First-principles data

DFT-r2SCAN gives an O atom (bonded to 2 In and 2 Ga; 2.97 Å from the defect) at an O vacancy holding one H (charge +1; as H on metal; the missing O was bonded to 2 Ga and 1 Zn; nearest metals Ga at 1.9 Å, Zn at 2.7 Å, Ga at 3.1 Å, Zn at 3.2 Å and Ga at 3.3 Å) in low-density a-InGaZnO4 (ρ = 5.24 g/cm³) (remark: such values missed their lab check; a learned potential made the glass) an oxygen-17 quadrupolar coupling C_Q of 2.60 MHz and a quadrupole asymmetry parameter η of 0.40.

LAK on r²SCAN geometries predicts that an O atom (bonded to 1 Ga and 2 Zn; 3.45 Å from the defect) at an O vacancy holding one H (charge +1; as H on metal; the missing O was bonded to 4 Zn; nearest metals Zn at 1.7 Å, Zn at 2.1 Å, Zn at 2.7 Å, Zn at 2.7 Å and Ga at 3.2 Å) in a-GaZnO (Ga:Zn = 1:5) (remark: such values missed their lab check; a learned potential made the glass) has an oxygen-17 quadrupolar coupling C_Q of 4.62 MHz.

HSE06 on r²SCAN geometries gives an O atom (bonded to 1 Ga and 2 Zn; 3.71 Å from the defect) at an O vacancy holding one H (charge -1; as H on metal; the missing O was bonded to 2 In and 2 Zn; nearest metals In at 1.7 Å, Zn at 1.9 Å, Zn at 2.0 Å, Zn at 2.6 Å and Zn at 3.3 Å) in a-In–Ga–Zn–O with cation ratio In:Ga:Zn = 1:1:2 (remark: such values missed their lab check; a learned potential made the glass; it may ionize in a larger cell; metals trap two of the electrons, and in HSE06 such forms are almost never as stable as charge +1; includes a lasting rearrangement of the glass) an oxygen-17 quadrupolar coupling C_Q of 4.42 MHz.

HSE06 on r²SCAN geometries predicts that an O atom (bonded to 1 In, 1 Ga and 1 Zn; 3.72 Å from the defect) at interstitial H (charge -1; as a hydroxyl; nearest metals Zn at 2.6 Å, In at 2.7 Å, In at 2.8 Å, In at 3.0 Å and Ga at 3.2 Å) in a-In–Ga–Zn–O with cation ratio In:Ga:Zn = 2:2:1 (remark: such values missed their lab check; a learned potential made the glass; metals trap two of the electrons, and in HSE06 such forms are almost never as stable as charge +1; includes a lasting rearrangement of the glass; the sign means little, as η is near 1) has an oxygen-17 quadrupolar coupling C_Q of 5.53 MHz.

DFT-r2SCAN predicts that an O atom (bonded to 2 In, 1 Ga and 1 Zn at 1.84 to 2.61 Å) in a-In–Ga–Zn–O with cation ratio In:Ga:Zn = 4:2:3 (defect-free, quenched sample 2) (remark: such values missed their lab check; a learned potential made the glass) has an oxygen-17 quadrupolar coupling C_Q of 3.77 MHz and a quadrupole asymmetry parameter η of 0.56.

r²SCAN with semicore states gives an O atom (bonded to 2 In, 1 Ga and 1 Zn at 1.81 to 2.34 Å) in a-In–Ga–Zn–O with cation ratio In:Ga:Zn = 1:2:1 (defect-free, quenched sample 2) (remark: such values missed their lab check; a learned potential made the glass) an oxygen-17 quadrupolar coupling C_Q of -3.19 MHz.

DFT-r2SCAN predicts that an O atom (neighbours In at 2.07 Å (which has 4 O), In at 2.14 Å (6 O), In at 2.17 Å (6 O); 1.89 Å from the defect) at an O vacancy holding one H (charge +1; as H on metal; the missing O was bonded to 3 In; nearest metals In at 2.1 Å, In at 2.1 Å, In at 2.1 Å, Ga at 3.5 Å and In at 3.8 Å) in amorphous In-Ga-Zn oxide (In:Ga:Zn = 3:1:1) (remark: such values missed their lab check; a learned potential made the glass) has an oxygen-17 quadrupolar coupling C_Q of 4.48 MHz and a quadrupole asymmetry parameter η of 0.65.

DFT-r2SCAN gives an O atom (bonded to 2 In and 2 Ga; 3.49 Å from the defect) at an O vacancy (charge 0; the missing O was bonded to 2 In and 1 Ga; nearest metals In at 1.6 Å, In at 1.8 Å, In at 2.7 Å, Ga at 2.8 Å and Ga at 3.4 Å) in a-In–Ga–Zn–O with cation ratio In:Ga:Zn = 2:1:1 (remark: such values missed their lab check; a learned potential made the glass) an oxygen-17 quadrupolar coupling C_Q of -2.63 MHz and a quadrupole asymmetry parameter η of 0.57.

DFT-r2SCAN predicts that an O atom (bonded to 2 In and 1 Ga at 1.88 to 2.19 Å) in a-InGaO (In:Ga = 1:1) (defect-free, quenched sample 2) (remark: such values missed their lab check; a learned potential made the glass) has an oxygen-17 quadrupolar coupling C_Q of 5.54 MHz and a quadrupole asymmetry parameter η of 0.34.

LAK on r²SCAN geometries gives an O atom (bonded to 3 In and 1 Ga at 1.83 to 2.55 Å) in a-InGaO (In:Ga = 3:1) (defect-free, quenched sample 1) (remark: such values missed their lab check; a learned potential made the glass) an oxygen-17 quadrupolar coupling C_Q of 1.97 MHz.

HSE06 on r²SCAN geometries predicts that an O atom (bonded to 2 Ga and 1 Zn at 1.83 to 1.96 Å) in amorphous Ga-Zn oxide (Ga:Zn = 1:2) (defect-free, quenched sample 2) (remark: such values missed their lab check; a learned potential made the glass) has an oxygen-17 quadrupolar coupling C_Q of 6.04 MHz.

LAK on r²SCAN geometries gives an O atom (neighbours Zn at 1.97 Å (which has 4 O), Zn at 1.98 Å (4 O), In at 2.09 Å (5 O), Zn at 2.37 Å (4 O); 2.52 Å from the defect) at an O vacancy holding one H (charge +1; as H on metal; the missing O was bonded to 1 In and 3 Zn; nearest metals Zn at 1.9 Å, Zn at 2.0 Å, In at 2.3 Å, Zn at 2.4 Å and Zn at 3.1 Å) in a-InZnO (In:Zn = 1:3) (remark: such values missed their lab check; a learned potential made the glass) an oxygen-17 quadrupolar coupling C_Q of 3.72 MHz and a quadrupole asymmetry parameter η of 0.66.

LAK on r²SCAN geometries gives an O atom (bonded to 3 Ga; 3.59 Å from the defect) at an O vacancy holding two H (charge +2; as one H on metal and a hydroxyl; the missing O was bonded to 3 Ga; nearest metals Ga at 1.8 Å, Ga at 1.9 Å, Ga at 2.2 Å, Ga at 2.8 Å and Ga at 2.9 Å) in am-Ga2O3 (remark: such values missed their lab check; a learned potential made the glass) an oxygen-17 quadrupolar coupling C_Q of -3.09 MHz.

HSE06 on r²SCAN geometries gives an O atom (bonded to 2 In and 2 Ga; 3.34 Å from the defect) at interstitial H (charge -1; as H on metal; nearest metals In at 1.9 Å, In at 2.0 Å, Zn at 2.8 Å, In at 2.9 Å and Ga at 3.2 Å) in a-In–Ga–Zn–O with cation ratio In:Ga:Zn = 1:4:1 (remark: such values missed their lab check; a learned potential made the glass; usually not the lowest form at this charge) an oxygen-17 quadrupolar coupling C_Q of -2.99 MHz.

DFT-r2SCAN predicts that an O atom (bonded to 1 Ga and 3 Zn; 2.89 Å from the defect) at an O vacancy (charge 0; the missing O was bonded to 3 Ga; nearest metals Ga at 1.5 Å, Ga at 1.7 Å, Ga at 2.7 Å, Zn at 3.1 Å and Zn at 3.2 Å) in a-GaZnO (Ga:Zn = 1:1) (remark: such values missed their lab check; a learned potential made the glass) has an oxygen-17 quadrupolar coupling C_Q of 2.79 MHz and a quadrupole asymmetry parameter η of 0.78.

DFT-r2SCAN gives an O atom (bonded to 2 In and 2 Zn; 3.49 Å from the defect) at interstitial H (charge -1; as H on metal; nearest metals Zn at 1.6 Å, Zn at 1.8 Å, Zn at 2.3 Å, Zn at 3.1 Å and In at 3.3 Å) in a-InZnO (In:Zn = 1:2) (remark: such values missed their lab check; a learned potential made the glass; usually not the lowest form at this charge; includes a lasting rearrangement of the glass) an oxygen-17 quadrupolar coupling C_Q of -2.48 MHz and a quadrupole asymmetry parameter η of 0.46.

DFT-r2SCAN gives an O atom (bonded to 2 In and 2 Ga; 3.76 Å from the defect) at interstitial H (charge -1; as H on metal; nearest metals In at 1.8 Å, In at 2.2 Å, Ga at 2.3 Å, In at 2.6 Å and Ga at 3.5 Å) in a-InGaO (In:Ga = 2:1) (remark: such values missed their lab check; a learned potential made the glass; usually not the lowest form at this charge; the sign means little, as η is near 1) an oxygen-17 quadrupolar coupling C_Q of 3.24 MHz and a quadrupole asymmetry parameter η of 0.90.

r²SCAN with semicore states gives an O atom (bonded to 1 In, 1 Ga and 1 Zn at 1.82 to 2.11 Å) in amorphous In-Ga-Zn oxide (In:Ga:Zn = 1:3:2) (defect-free, quenched sample 5) (remark: such values missed their lab check; a learned potential made the glass) an oxygen-17 quadrupolar coupling C_Q of 5.22 MHz.

LAK on r²SCAN geometries predicts that an O atom (bonded to 3 In and 1 Zn; 2.96 Å from the defect) at an O vacancy holding one H (charge +1; as H on metal; the missing O was bonded to 1 In and 2 Ga; nearest metals Ga at 2.0 Å, In at 2.0 Å, Ga at 2.4 Å, Ga at 3.5 Å and Zn at 3.5 Å) in amorphous In-Ga-Zn oxide (In:Ga:Zn = 2:3:1) (remark: such values missed their lab check; a learned potential made the glass) has an oxygen-17 quadrupolar coupling C_Q of 1.12 MHz.

DFT-r2SCAN predicts that an O atom (bonded to 3 In at 2.05 to 2.11 Å) in a-In–Ga–Zn–O with cation ratio In:Ga:Zn = 5:1:3 (defect-free, quenched sample 4) (remark: such values missed their lab check; a learned potential made the glass) has an oxygen-17 quadrupolar coupling C_Q of 5.95 MHz and a quadrupole asymmetry parameter η of 0.25.

LAK on r²SCAN geometries predicts that an O atom (bonded to 3 In and 1 Zn; 3.39 Å from the defect) at an O vacancy (charge +2; the missing O was bonded to 2 In, 1 Ga and 1 Zn; nearest metals Ga at 2.1 Å, Zn at 2.4 Å, In at 2.4 Å, In at 2.6 Å and Ga at 3.2 Å) in a-In–Ga–Zn–O with cation ratio In:Ga:Zn = 2:1:2 (remark: such values missed their lab check; a learned potential made the glass) has an oxygen-17 quadrupolar coupling C_Q of 1.07 MHz.

LAK on r²SCAN geometries gives an O atom (bonded to 3 Ga; 2.60 Å from the defect) at an O vacancy holding two H (charge +2; as one H on metal and a hydroxyl; the missing O was bonded to 3 Ga; nearest metals Ga at 2.0 Å, Ga at 2.2 Å, Ga at 2.6 Å, Ga at 3.2 Å and Ga at 3.4 Å) in a-InGaO (In:Ga = 1:5) (remark: such values missed their lab check; a learned potential made the glass) an oxygen-17 quadrupolar coupling C_Q of 5.24 MHz.

LAK on r²SCAN geometries gives an O atom (bonded to 3 In and 1 Zn; 3.32 Å from the defect) at an O vacancy holding one H (charge +1; as H on metal; the missing O was bonded to 3 In and 1 Zn; nearest metals Zn at 1.7 Å, In at 2.2 Å, In at 2.5 Å, In at 2.6 Å and In at 3.4 Å) in amorphous In-Ga-Zn oxide (In:Ga:Zn = 3:1:2) (remark: such values missed their lab check; a learned potential made the glass; includes a lasting rearrangement of the glass) an oxygen-17 quadrupolar coupling C_Q of -1.36 MHz.

HSE06 on r²SCAN geometries predicts that an O atom (bonded to 3 In; 3.74 Å from the defect) at interstitial H (charge -1; as a hydroxyl; nearest metals In at 2.4 Å, In at 2.5 Å, In at 2.6 Å, In at 2.8 Å and In at 3.1 Å) in amorphous In2O3 (remark: such values missed their lab check; a learned potential made the glass; the structure isn't a minimum in HSE06; metals trap two of the electrons, and in HSE06 such forms are almost never as stable as charge +1; includes a lasting rearrangement of the glass) has an oxygen-17 quadrupolar coupling C_Q of 3.88 MHz.

DFT-r2SCAN predicts that an O atom (bonded to 2 In and 1 Ga; 2.54 Å from the defect) at interstitial H (charge -1; as H on metal; nearest metals In at 1.8 Å, In at 2.0 Å, Ga at 2.8 Å, In at 3.0 Å and In at 3.6 Å) in a-InGaO (In:Ga = 1:2) (remark: such values missed their lab check; a learned potential made the glass; usually not the lowest form at this charge; includes a lasting rearrangement of the glass) has an oxygen-17 quadrupolar coupling C_Q of -3.56 MHz and a quadrupole asymmetry parameter η of 0.84.

HSE06 on r²SCAN geometries predicts that an O atom (of a hydroxyl; neighbours Zn at 2.20 Å (which has 6 O), In at 2.22 Å (5 O), Zn at 2.30 Å (4 O), In at 2.53 Å (5 O); H at 0.984 Å; 0.98 Å from the defect) at interstitial H (charge -1; as a hydroxyl; nearest metals Zn at 2.2 Å, Zn at 2.7 Å, In at 2.7 Å, Zn at 2.7 Å and Zn at 2.8 Å) in a-In–Ga–Zn–O with cation ratio In:Ga:Zn = 1:1:4 (remark: such values missed their lab check; a learned potential made the glass; it may ionize in a larger cell; metals trap two of the electrons, and in HSE06 such forms are almost never as stable as charge +1) has an oxygen-17 quadrupolar coupling C_Q of -4.59 MHz and a quadrupole asymmetry parameter η of 0.42.